Simulation summary

GeSi4C4Sn (P3m1), neutral Si vacancy (site 1 of 4), 30-atom cell, from the pure elements by DFT (PBE) → E_f -1.6 eV
demicheleite-(Cl) (BiSCl) (Pnma), neutral Cl interstitial, 24-atom cell, from the pure elements by PBE+D3(BJ) → E_f 1.5 eV
ScAl3O6 (R3), neutral O vacancy (site 2 of 2), 40-atom cell, from the pure elements by r2SCAN+D3(BJ)-ATM → E_f 7.3 eV
rhombohedral NiCu2Al4 (R3m), neutral Ni_{Al} (site 3 of 4), 28-atom simulation cell, with respect to the elemental phases by DFT (r2SCAN) (remark: doubtful: it includes the strain energy of another functional's geometry) → E_f -0.6 eV
In2GaAs2Sb (P-3m1), neutral Sb vacancy, under -0.8% of biaxial strain in the (0001) plane (on the ordered crystal's own axes), 24-atom cell, from the pure elements by PET-OMat-S (machine-learned potential) → E_f 0.0 eV
tetragonal GeS2 (I-42d), neutral V_{Ge}, germanium-rich, 24 atoms/cell by DFT (r2SCAN) (remark: doubtful: it includes the strain energy of another functional's geometry) → E_f 3.7 eV
monoclinic ordered Ga1.5Al0.5O3 (Cm), neutral Ga_{Al}, 40-atom simulation cell, with respect to the elemental phases by DFT (r2SCAN) (remark: doubtful: it includes the strain energy of another functional's geometry) → E_f 3.0 eV
SnSiGe2 (R3m), neutral F interstitial, 32-atom cell, from the pure elements by SevenNet-l3i5 (machine-learned potential) → E_f -2.1 eV
monoclinic MgHfRe2Fe2 (Pm), neutral V_{Re} (site 3 of 4), 36-atom simulation cell, with respect to the elemental phases by SevenNet-0 (machine-learned potential) → E_f 1.8 eV
monoclinic Al5InN6 (P2/m), neutral V_{Al} (site 2 of 3), 24-atom simulation cell, with respect to the elemental phases by DFT (PBEsol) → E_f 7.2 eV
orthorhombic CoNi3Si8 (Pmmm), neutral Co_{Si} (next to 4 Ni), 24-atom simulation cell, with respect to the elemental phases by DFT (LDA) (remark: doubtful: it includes the strain energy of another functional's geometry) → E_f 0.8 eV
cubic ordered BeSe0.75S0.25 (P-43m), neutral O_{i}, 64-atom simulation cell, with respect to the elemental phases by MACE-MPA-0 (machine-learned potential) → E_f -0.8 eV
trigonal MgZnSSe (P3m1), neutral Mg_{i}, 36-atom simulation cell, with respect to the elemental phases by DFT (PBE) → E_f 1.1 eV
monoclinic ordered Si0.5Ge0.5 (Pm), neutral V_{Ge} (site 3 of 4), germanium-rich, 32 atoms/cell by PET-OMat-S (machine-learned potential) → E_f 2.9 eV
tetragonal HfSnSiGeO8 (I-4m2), neutral V_{O} (3-fold site), 24-atom simulation cell, with respect to the elemental phases by MACE-MPA-0 (machine-learned potential) → E_f 3.6 eV
cubic NbFeSb (F-43m), neutral Cu_{i}, 24-atom simulation cell, with respect to the elemental phases by DFT (PBEsol) → E_f 2.1 eV
CuPt-ordered InGaAs2 (R3m), neutral In interstitial, 28-atom cell, from the pure elements by DFT (PBEsol) → E_f 2.9 eV
cubic ordered Mg0.25Cd0.75O (P-43m), neutral H_{i}, 32-atom simulation cell, with respect to the elemental phases by SevenNet-0+D3(BJ) (machine-learned potential) → E_f -0.3 eV
orthorhombic PdPtCd4Zn2 (Pmm2), neutral V_{Zn} (next to 8 Cd, 2 Pd and 2 Zn), 32-atom simulation cell, with respect to the elemental phases by SevenNet-l3i5 (machine-learned potential) → E_f 0.0 eV
Ga5BAs6 (P3m1), neutral Li interstitial, 48-atom cell, from the pure elements by PBE+D3(BJ) (remark: doubtful: it includes the strain energy of another functional's geometry) → E_f -0.4 eV
tetragonal Si (I41/amd), neutral V_{Si}, -0.8% biaxial (001) strain, 32-atom supercell, elemental reference states by RPBE (remark: doubtful: it includes the strain energy of another functional's geometry) → E_f 3.1 eV; vs experimental value: Si (Fd-3m): vacancy formation energy 3.6 eV (error 0.2 eV)
monoclinic ordered Sn0.25Ge0.125Si0.625 (Cm), neutral Si_{Sn} (site 2 of 4), 48-atom simulation cell, with respect to the elemental phases by PET-OMat-S (machine-learned potential) → E_f -0.4 eV
RuBr3 (P63/mcm), neutral H interstitial, 24-atom cell, Ru-rich by SCAN (remark: doubtful: it includes the strain energy of another functional's geometry) → E_f 0.5 eV
orthorhombic ScTaB4 (Pmmm), neutral Sc_{Ta}, -1.5% biaxial strain in the (001) plane ({10-10} of the parent hexagonal lattice), 24-atom supercell, relative to the pure elements by DFT (PBE) → E_f -0.1 eV